## Mo1 N1 Ti1 [I41md]
DFT-PBEsol results
density of states within about 0.2 eV of the Fermi energy: 0.827 states/eV per atom
Hill shear modulus: 87.32 GPa
aggregate Young's modulus Y (VRH): 227.2 GPa
C11: 444.1 GPa
C12: 217.9 GPa
C13: 132.1 GPa

## Al3 Cu1 [I4/mmm]
DFT (LDA) results
density of states within about 0.2 eV of the Fermi energy: 0.336 states/eV per atom
average electron speed at the Fermi level: 12.79 10⁵ m/s

## Ge1 Si1 W1 [Fdd2], at the lattice parameters of TiGeSi
SCAN results
density of states within about 0.2 eV of the Fermi energy: 0.290 states/eV per atom

## Heusler ScNi2Sn [Fm-3m]
DFT (LDA) results
density of states within about 0.2 eV of the Fermi energy: 0.618 states/eV per atom
average electron speed at the Fermi level: 3.802 10⁵ m/s

## Al2 Pt1 Rh1 [P4/mmm]
DFT-r2SCAN results
density of states within about 0.2 eV of the Fermi energy: 0.382 states/eV per atom
average electron speed at the Fermi level: 6.180 10⁵ m/s
C11: 219.3 GPa
C12: 238.8 GPa
C13: 158.7 GPa
C33: 335.1 GPa

## gamma-VH2, -1% (001) biaxial strain
DFT-PBE results
density of states within about 0.2 eV of the Fermi energy: 0.478 states/eV per atom
average electron speed at the Fermi level: 3.402 10⁵ m/s
isotropically averaged Drude plasma energy: 5.028 eV
intraband plasma energy for polarisation parallel to the basal plane: 4.970 eV
c-axis unscreened plasma energy: 5.143 eV
direction-averaged resistivity scaling figure of merit (ρ_0λ): 7.167 10⁻¹⁶ Ω m²

## Al1 As1 B2 P2 [P3m1]
DFT-PBE results
density of states within about 0.2 eV of the Fermi energy: 0.218 states/eV per atom

## hcp Cd, +0.75% (10-10) biaxial strain
RPBE+D3 results
remark: doubtful
density of states within about 0.2 eV of the Fermi energy: 0.304 states/eV per atom
energy relative to the unstrained structure: 0.182 meV atom⁻¹

## CsCl-type VRu, +3.6% [001]/[110] shear strain
DFT (LDA) results
density of states within about 0.2 eV of the Fermi energy: 1.589 states/eV per atom
average electron speed at the Fermi level: 3.039 10⁵ m/s

## Cu1 Ir1 Nb2 [Pmm2], at the lattice parameters of Mo2IrCu
DFT-r2SCAN results
density of states within about 0.2 eV of the Fermi energy: 0.724 states/eV per atom
average electron speed at the Fermi level: 3.859 10⁵ m/s
isotropically averaged Drude plasma energy: 5.214 eV
direction-averaged resistivity scaling figure of merit (ρ_0λ): 8.769 10⁻¹⁶ Ω m²

## Al1 Co1 Cu1 Ti1 [P4mm]
LDA (VWN) results
density of states within about 0.2 eV of the Fermi energy: 0.716 states/eV per atom
average electron speed at the Fermi level: 2.966 10⁵ m/s

## MgAgSb [F-43m]
revTPSS results
density of states within about 0.2 eV of the Fermi energy: 0.162 states/eV per atom
average electron speed at the Fermi level: 7.119 10⁵ m/s